Crystal & Symmetry & Case & Method & Electron affinity (EA) [eV] \\
\hline
ScBi3Se6 & P21/m & (010) surface, 6.0 Å film & DFT-LDA & 4.48 \\
Ag2GeSSe2 & Cmc21 & (100) surface, 12.1 Å film & DFT-LDA & 4.95 \\